## low-cristobalite SiO2(101) (single-silanol coverage: 4.9 nm⁻²), band of the O-H stretch of hydrogen-bonded OH bonded to Hf (one mode per cell) at the reacting site after the step O-Hf(C5H5)(NMe2)(OH)* + H2O → O-Hf(C5H5)(OH)2* + HNMe2 (earlier: HfCp(NMe2)3 binds at O-H and loses NMe2 as HNMe2, then H2O replaces the grafted group's NMe2 with OH, releasing HNMe2), cell covering 1.6 square nanometres
r2SCAN+rVV10 results
remark: such values missed their lab check in r2SCAN+rVV10; the product may have lower forms
harmonic vibrational frequency: 3669 cm⁻¹
harmonic wavenumber with deuterium substituted for hydrogen: 2675 cm⁻¹

## bare Ru(0001), band of the antisymmetric deformation of CH3 bonded to In (4 modes per cell) at the reacting site after the step InMe3 → InMe2* + Me*, 1.0 nm² cell
r2SCAN+rVV10 results
remark: such values missed their lab check in r2SCAN+rVV10; the product may have lower forms
intensity-weighted band centre (harmonic): 1427 cm⁻¹
harmonic wavenumber with deuterium substituted for hydrogen: 1035 cm⁻¹